Calculated properties

1. (021) monoclinic As2Se3 surface, half a layer of Se termination above 2 As (out of As3Se2), Se (out of AsSe), AsSe (out of As2Se), Se, Se, As, half a layer of Se and 2 Se: r2SCAN+rVV10 work function 4.98 eV
2. monoclinic Mg2Si2As3P in C2, O_As, under growth conditions most conducive to the defect, on the 2a site at (0, 0.7, 0): r2SCAN with HSE06 band edges formation energy with Fermi level at valence band top (charge +1) 1.66 eV, formation energy with Fermi level at valence band top (charge 0) 2.48 eV, formation energy with Fermi level at valence band top (charge -1) 3.54 eV
3. Y2Mo0.25Ti1.75O7 in Fd-3m, random alloy: r2SCAN+U mean nearest neighbour distances (Mo–O) 2.03 Å, mean nearest neighbour distances (Ti–O) 1.96 Å
4. monoclinic ZnMgSe2 in Cm, Mg_Zn, under growth conditions most conducive to the defect, on the 2a site at (0.49, 0, 0.49): r2SCAN+rVV10 with HSE06 band edges formation energy with Fermi level in mid gap 0.04 eV
5. hexagonal Zn2CuCa2P3 in P63/mmc, Zn_Cu: r2SCAN with HSE06 band edges transition level above valence band (+1/0) 0.76 eV, transition level below conduction band (+1/0) 0.12 eV
6. trigonal Ba2BO3Br in P-3m1, O_i, under the most favorable growth conditions for the defect: r2SCAN with HSE06 band edges (remark: further charges may be stable) formation energy with Fermi level at valence band top (charge 0) 2.09 eV, formation energy with Fermi level at valence band top (charge -1) 4.00 eV, formation energy with Fermi level at valence band top (charge -2) 6.24 eV
7. (001) tetragonal Ni2ZnO4 surface in I41/a, Zn termination above 2 O and, on the other side, 2 O termination above 2 Ni: DFT (r2SCAN) mean surface energy 1.31 J/m², mean tensile surface stress averaged over directions 2.8 N/m
8. hexagonal CrMg15 in P-6m2: DFT (r2SCAN) net magnetic moment 0.00 μB/atom
9. monoclinic Ti4CN3 in P2/c: DFT (r2SCAN) volume 9.6 Å³/atom
10. (110) monoclinic InMg2CuSe4 surface in Cm, Cu termination above Se, from the bulk band edges: r2SCAN+rVV10 electron affinity 4.72 eV
11. γ-Ca2GeO4, Ge_Ca, on the 4a site, fractional coordinates 0, 0, 0: hybrid DFT (HSE06) (remark: further charges may be stable) transition level above valence band (+2/0) 3.19 eV, transition level below conduction band (+2/0) 2.30 eV
12. cubic Al8SbAs7 in F-43m, H_i: hybrid DFT (HSE06) transition level above valence band (+1/-1) 0.74 eV, transition level below conduction band (+1/-1) 0.95 eV
13. trigonal FrScSe2O8 in P-3, Mg_Sc, equilibrated with the crystal's decomposition phases: r2SCAN with HSE06 band edges (remark: further charges may be stable) formation energy with Fermi level at valence band top (charge +1) 1.49 eV, formation energy with Fermi level at valence band top (charge 0) 1.09 eV, formation energy with Fermi level at valence band top (charge -1) 3.11 eV
14. cubic Ni3CoSi8 in Pm-3m, dilute Ta solute: DFT (r2SCAN) (remark: it replaces Si; with a chemical potential of -0.21 eV for the replaced atom) heat of solution from its element 0.79 eV
15. (001) monoclinic Ge5Si11 surface in Cm, half a layer of Ge termination above Ge and Ge, from the bulk band edges: hybrid DFT (HSE06) electron affinity 3.82 eV
16. (100) tetragonal V3B2 surface in P4/mbm, half a layer of V termination above B: DFT (r2SCAN) surface energy 4.13 J/m2